Compound & Space group & Case & Theory & Remark & Result \\
\hline
beta-Ga2O3 & C2/m & Ca on Ga's site next to Fe on Ga's site, charge +1, spin 3/2, on the Ga site with 6 O at a mean 2.00 Å and the Ga site with 6 O at a mean 2.00 Å, about C1 symmetry, nucleus: O with 1 Fe at 1.87 Å and 2 Ga at 1.89 to 1.93 Å, 1.87 Å from the atom with the most spin & r²SCAN on HSE06 geometries & the ground state is unsure; in a test radical the isotropic part was over 25% off the all-electron value & isotropic hyperfine interaction with the oxygen-17 nucleus -7.08 MHz; ¹⁷O anisotropic hfi parameter (A∥ − a)/2 -4.76 MHz \\
monoclinic hafnium oxide & - & F at an interstitial site next to Nb substituting for Hf, charge -2, spin 1, about C1 symmetry, nucleus: O with 3 Hf at 2.14 to 2.25 Å and 1 Nb at 2.19 Å, 2.19 Å from the atom with the most spin & r²SCAN on HSE06 geometries & in a test radical the isotropic part was over 25% off the all-electron value & isotropic hyperfine interaction with the oxygen-17 nucleus -2.11 MHz; ¹⁷O anisotropic hfi parameter (A∥ − a)/2 1.86 MHz \\
corundum (alumina) & - & Be substituting for Al, charge +2, spin 3/2, about C3 symmetry, nucleus: O with 1 Be at 1.58 Å and 3 Al at 1.88 to 2.05 Å, 2.76 Å from the atom with the most spin, mean of 3 alike & DD-PBE0 on HSE06 geometries & - & isotropic hyperfine interaction with the oxygen-17 nucleus -1.72 MHz; ¹⁷O anisotropic hfi parameter (A∥ − a)/2 -1.75 MHz; e²qQ/h for ¹⁷O 1.70 MHz; atomic spin population (Voronoi partitioning) 0.031 electrons \\
MgO (magnesium oxide) & Fm-3m & Ti substituting for Mg next to Na substituting for Mg, charge 0, spin 1/2, about Cs symmetry, nucleus: O with 1 Ti at 2.10 Å and 5 Mg at 2.12 to 2.13 Å, 2.1 Å from the atom with the most spin, mean of 2 alike & r²SCAN on HSE06 geometries & in a test radical the isotropic part was over 25% off the all-electron value & isotropic hyperfine interaction with the oxygen-17 nucleus -2.64 MHz; ¹⁷O anisotropic hfi parameter (A∥ − a)/2 -3.98 MHz \\
monoclinic zirconia & P21/c & N substituting for O next to Cl substituting for O, charge -1, spin 1/2, on the O site with 4 Zr at a mean 2.21 Å and the O site with 3 Zr at a mean 2.09 Å, about C1 symmetry, nucleus: O with 4 Zr at 2.10 to 2.31 Å, 2.1 Å from the atom with the most spin & HSE06 & - & isotropic hyperfine interaction with the oxygen-17 nucleus 1.61 MHz; ¹⁷O anisotropic hfi parameter (A∥ − a)/2 -6.65 MHz; e²qQ/h for ¹⁷O -0.43 MHz; quadrupole asymmetry parameter 0.17; atomic spin population (Voronoi partitioning) 0.071 electrons; local p-channel spin population (PAW-sphere projection) 0.015 electrons \\
HfZrO4 & Pc & W on Hf's site next to a vacancy of Hf, polar orthorhombic phase, Hf and Zr in alternate (001) planes, charge -3, spin 1/2, about C1 symmetry, nucleus: O with 1 W at 2.02 Å, 2 Zr at 2.15 to 2.26 Å and 1 Hf at 2.37 Å, 2.02 Å from the atom with the most spin & HSE06 & - & isotropic hyperfine interaction with the oxygen-17 nucleus 1.67 MHz; ¹⁷O anisotropic hfi parameter (A∥ − a)/2 -4.11 MHz; e²qQ/h for ¹⁷O -2.76 MHz; quadrupole asymmetry parameter 0.65; atomic spin population (Voronoi partitioning) 0.029 electrons; local p-channel spin population (PAW-sphere projection) 0.004 electrons \\
HfSiO4 & I41/amd & P on Si's site next to Si on Hf's site, charge 0, spin 1/2, about C1 symmetry, nucleus: O with 2 Si at 1.66 to 1.77 Å and 1 Hf at 2.29 Å, 1.77 Å from the atom with the most spin & PBEsol on HSE06 geometries & - & isotropic hyperfine interaction with the oxygen-17 nucleus -82.7 MHz; ¹⁷O anisotropic hfi parameter (A∥ − a)/2 -8.01 MHz; e²qQ/h for ¹⁷O -4.72 MHz; atomic spin population (Voronoi partitioning) 0.055 electrons \\
hexagonal lanthanum oxide & - & Cr substituting for La, charge 0, spin 3/2, about Cs symmetry, nucleus: O with 1 Cr at 1.93 Å and 3 La at 2.46 to 2.56 Å, 1.93 Å from the atom with the most spin, mean of 2 alike & PBEsol on HSE06 geometries & - & isotropic hyperfine interaction with the oxygen-17 nucleus -0.57 MHz; ¹⁷O anisotropic hfi parameter (A∥ − a)/2 3.49 MHz; e²qQ/h for ¹⁷O -2.62 MHz; atomic spin population (Voronoi partitioning) 0.064 electrons \\
α-quartz SiO2 & P3221 & Hf on Si's site next to Sn on Si's site, charge +1, spin 1/2, about C1 symmetry, nucleus: O with 1 Si at 1.61 Å and 1 Hf at 1.89 Å, 2.54 Å from the atom with the most spin & DD-PBE0 on HSE06 geometries & - & isotropic hyperfine interaction with the oxygen-17 nucleus -7.58 MHz; ¹⁷O anisotropic hfi parameter (A∥ − a)/2 -5.26 MHz; e²qQ/h for ¹⁷O -2.99 MHz; atomic spin population (Voronoi partitioning) 0.025 electrons \\